Simulation summary

Task: estimate the DD-PBE0 on HSE06 geometries result for Co incorporated on the Si sublattice in 3C-SiC (3C polytype, charge -2, spin 3/2, about Td symmetry, nucleus: Si with 4 C at 1.82 to 1.90 Å, 3.07 Å from the atom with the most spin, mean of 12 alike).
Answer: spin density integrated over the atom's Voronoi cell 0.017 electrons

Q: What does r2SCAN on HSE06 geometries give for Lu incorporated on the Hf sublattice adjacent to a Cu interstitial defect in monoclinic HfO2 (charge -1, spin 1/2, about C1 symmetry, nucleus: Cu with 4 O at 1.96 to 2.34 Å, 3 Hf at 2.59 to 2.74 Å and 1 Lu at 2.64 Å, part of the defect and with the most spin) (remark: this charge is never the stable one)?
A: The spin density integrated over the atom's Voronoi cell is 0.269 electrons.

Q: What does hybrid DFT (HSE06) give for an Au substitutional adjacent to a Mn interstitial defect in Si (charge 0, spin 2, about Cs symmetry, nucleus: Si with 4 Si at 2.32 to 2.36 Å, 4.83 Å from the atom with the most spin) (remark: sensitive to the k-mesh)?
A: The spin density integrated over the atom's Voronoi cell is 0.034 electrons, the site-projected net spin of s character (PAW sphere) is 0.005 electrons, the PAW-sphere p spin population of the atom is 0.013 electrons and the d-orbital spin population in the atom's PAW sphere is 0.001 electrons.

Task: estimate the r2SCAN on HSE06 geometries result for N incorporated on the O sublattice adjacent to Ta incorporated on the Hf sublattice in HfZrO4 (Pc) (polar orthorhombic phase, Hf and Zr in alternate (001) planes, charge -1, spin 1/2, on the O site with 2 Hf and 2 Zr at a mean 2.19 Å, about C1 symmetry, nucleus: Hf with 7 O at 2.03 to 2.29 Å, 3.82 Å from the atom with the most spin).
Answer: spin density integrated over the atom's Voronoi cell 0.003 electrons

Task: estimate the PBEsol on HSE06 geometries result for Mg incorporated on the Ga sublattice adjacent to the P vacancy in GaP (charge -1, spin 1/2, about Cs symmetry, nucleus: Ga with 4 P at 2.36 to 2.37 Å, 3.98 Å from the atom with the most spin).
Answer: spin density integrated over the atom's Voronoi cell 0.017 electrons